orthorhombic Zn3Mg2S4Se [Imm2] by PET-OMAD-S (machine-learned potential) => minimum optical phonon frequency ω_min at the Γ point (imaginary modes negative) 45.76 1/cm
orthorhombic Ir3RuO8 [Immm] by DFT-r2SCAN => cell length a 6.324 Å, unit cell dimension b 6.364 Å, c lattice constant 6.367 Å, D_calc 10.44 g/cm^3, average nearest-neighbor distance 1.961 Å, min. Ir–1NN distance 1.961 Å
tetragonal Cs2GeCl3Br [I4mm] by DFT-r2SCAN => formation energy -1.68 eV/atom
Cs2InBiI6 [R3] by DFT-r2SCAN (remark: doubtful) => computed band gap 0.86 eV
hexagonal Fe3Se4 [P63/m] by DFT-PBEsol (remark: doubtful) => total magnetic moment per atom 0.70 μB per atom; vs measured: Fe3Se4 (ordered NiAs type, C2/m): saturation moment per atom = 0.0986 μB
MnNi5Al4 [P4/mmm] by MACE-MPA-0 (machine-learned potential) => polycrystalline shear modulus in the Voigt-Reuss-Hill approximation 62.84 GPa, polycrystalline Young's modulus (Hill) 166.8 GPa, single-crystal elastic constant C11 193.2 GPa, single-crystal elastic constant C12 150.3 GPa, single-crystal elastic constant C13 141.6 GPa, single-crystal elastic constant C33 196.4 GPa
orthorhombic SnAlLaCa [Amm2] by DFT-HSE06 => computed band gap 0.00 eV
tetragonal InPd5Hf4 [P4/mmm] by DFT-PBEsol => single-crystal elastic constant C33 175.4 GPa, single-crystal elastic constant C44 42.06 GPa, Poisson's ratio νH in the Hill approximation 0.391, polycrystalline P-wave velocity 3.882 km/s, S-wave velocity of the polycrystalline material 1.641 km/s, elastic Debye temperature θD 211.8 K
tetragonal CdPb4S5 [I4] by DFT-r2SCAN => effective mass of electrons 0.23 m0
rhombohedral CdCO3 [R-3c], at the lattice parameters of ZnCO3 by DFT-PBEsol => harmonic mean of the directional hole effective masses 1.401 m0
orthorhombic AuKO2 [Cmcm] by DFT-PBEsol => computed direct band gap 1.810 eV
rhombohedral ZrB2C [R-3m] by MACE-MPA-0 (machine-learned potential) => atomic volume 10.2 Å³/atom
hexagonal Cu3Co2Zr3 [P-62m], -1.5% strain applied along the [0001] axis by PBEsol+DMFT => long-time d-shell moment in the paramagnet (maximum over sites) 0.138 μB, max. d-shell μ_inst 1.410 μB, quasiparticle mass renormalization 1.114
tetragonal Al5CuRu4 [P4/mmm], uniaxial strain ∥ [100]: +3%, transverse dimensions constant by AM05 => mean density of states in a window of roughly ±0.2 eV centred on EF 0.613 states/eV per atom
hexagonal Sn3Sc3Si2 [P-62m] by DFT-PBEsol => atomic volume 20.4 Å³/atom
Mo3GeSi5 [I4mm], +2% biaxial strain in the (110) plane, other dimensions held by DFT-r2SCAN => average nearest-neighbor distance 2.616 Å, min. Mo–1NN distance 2.616 Å, first-shell Mo bond distance (max.) 2.846 Å